Simulation summary

We ran PBEsol + Landauer transport on C at the Σ11(113)[1-10] STGB in bcc Mo (interstitially segregated, 3.04 solute atoms per square nanometre) (remark: the same calculation in r2SCAN missed its lab check on pure metals' clean boundaries; may not be converged) and found that its ΔRA relative to the clean boundary is 0.062 fΩ m², its resistance–area product (RA) is 0.878 fΩ m², its 1 − T̄ (T̄ = mean electron transmission probability) is 52.5 % and its area-normalised Landauer conductance, G/A is 0.5976 ×10¹⁵ S/m². We ran scalar-relativistic MP2 on a neutral Ir atom interacting with a neutral Au atom in vacuum (lowest state found, classical two-body scattering using the repulsive portion of V(R), COM collision energy) (remark: not checked against measurements; less sure, as one determinant describes the pair poorly) and found that its σm at 100 eV is 5.62 Å² and its σm at 300 eV is 3.79 Å². When a Si atom (in Cl3Si; bonded to 3 Cl, and to 2 O of the surface) of reacted SiCl4 (split into Cl3Si (on Hf and O) and Cl (on Hf)) on hydroxyl-covered monoclinic HfO2(-111) with OH densities of 2.3 nm⁻² (terminal) and 2.3 nm⁻² (bridging) (at a coverage of 0.76/nm²) is calculated with HSE06 ΔSCF on r2SCAN+rVV10 geometries (remark: not checked against measurements; other products may be lower), the Si 2p3/2 core-level shift with respect to Si bound to 4 Cl atoms in gaseous SiCl4 is -1.63 eV. We ran ωB97X-D3(BJ) on gaseous ZrF3(OH)⁺ (doublet, cation of: trifluoro(hydroxo)zirconium) and found that its ZPVE is 0.456 eV, its lowest harmonic frequency is 56 cm-1 and its highest ν_harm is 3628 cm-1. We ran LAK on r2SCAN geometries on an O atom (of a hydroxyl; neighbours Ga at 1.86 Å (which has 4 O), Zn at 1.99 Å (4 O); H at 0.984 Å; 0.98 Å from the defect) at interstitial H (charge -1; as a hydroxyl; nearest metals Ga at 2.4 Å, Zn at 2.5 Å, Zn at 2.5 Å, Ga at 2.8 Å and In at 3.0 Å) in amorphous In-Ga-Zn oxide (In:Ga:Zn = 1:4:1) (remark: such values missed their lab check; a learned potential made the glass; it may ionize in a larger cell; metals trap two of the electrons, and in HSE06 such forms are almost never as stable as charge +1) and found that its ¹⁷O QCC (C_Q) is 6.60 MHz and its η (EFG) is 0.74. We ran LDA on wurtzite-type AlN with gallium substituted on 16.7% of the cation sites (fully relaxed Al40Ga8N48 supercell, one special quasi-random structure) and found that its cell parameter a is 3.098 Å and its lattice parameter c is 4.984 Å. When the Si(i)–In(Si) center in Si-I (net charge 0, electron spin 1/2, roughly Cs local symmetry) is calculated with PBEsol on HSE06 geometries (remark: probably depends on the cell's size), the combined contribution of all indium atoms to the net spin magnetisation is 0.03 electrons and the combined contribution of all silicon atoms to the net spin magnetisation is 0.97 electrons. When the gas-phase reaction Si(NMe2)(OH)3 → Si(OH)3 + NMe2 is calculated with ωB97M-V//PBE0-D3(BJ) (remark: not checked against measurements), the BDE_298 is 431.6 kJ mol⁻¹, the G(products) − G(reactants) at 298 K and 1 bar is 375 kJ mol⁻¹, the G(products) − G(reactants) at 500 K and 1 bar is 336 kJ mol⁻¹ and the G(products) − G(reactants) at 700 K and 1 bar is 297 kJ mol⁻¹.